DFT results

crystal  space group  case  functional  remark  result
orthorhombic TiTaWAl  No. 44  -  PBEsol  doubtful: differences from other cells or methods may come from unequal k-meshes, smearings or other settings  highest zone-centre vibration of the computed cell 341.5 cm⁻¹
TiCu  Cmmm  -  PET-OMat-S (machine-learned potential)  -  highest zone-centre vibration of the computed cell 251.9 cm⁻¹
monoclinic K4SnGeSe2Te2  No. 6  -  HSE06  -  highest zone-centre vibration of the computed cell 252.8 cm⁻¹; energy of mixing from K2SnSeTe and K2GeSeTe in the P21/m structure -1.272 meV/atom
Sn8PbGe  P4/m  -  WC  -  highest zone-centre vibration of the computed cell 108.0 cm⁻¹
tetragonal WO3  P4/ncc  +2% biaxial strain in the (001) plane, other dimensions held  r2SCAN  -  highest zone-centre vibration of the computed cell 1075 cm⁻¹; energy relative to the unstrained cell 5.660 meV/atom; mean in-plane stress, positive in tension 2.598 GPa
La2LuZr3Ga4  C222  -  PET-OMAD-S (machine-learned potential)  -  highest zone-centre vibration of the computed cell 207.6 cm⁻¹; energy of mixing from LaLu2Ga2 and LaZr2Ga2 in the I4/mmm structure 33.35 meV/atom
CaPtGa2Sn  Fmm2  -  PET-OMat-S (machine-learned potential)  -  highest zone-centre vibration of the computed cell 207.0 cm⁻¹
triclinic K2Al2Se3S  No. 1  -  PBEsol  -  highest zone-centre vibration of the computed cell 475.4 cm⁻¹; energy of mixing from KAlS2 and KAlSe2 in the C2 structure 3.928 meV/atom
monoclinic Al3InNP3  No. 8  -  PET-OMat-S (machine-learned potential)  -  highest zone-centre vibration of the computed cell 662.9 cm⁻¹; energy of mixing from In4NP3 and Al4NP3 in the Cm structure -31.21 meV/atom
tetragonal Mo3WO12  No. 75  -  MACE-MPA-0 (machine-learned potential)  -  highest zone-centre vibration of the computed cell 1007 cm⁻¹
tetragonal Al4N2PAs  No. 82  -  r2SCAN  -  highest zone-centre vibration of the computed cell 613.8 cm⁻¹
orthorhombic aluminum oxide chloride  No. 59  -  r²SCAN+D3(BJ)  -  highest zone-centre vibration of the computed cell 820.1 cm⁻¹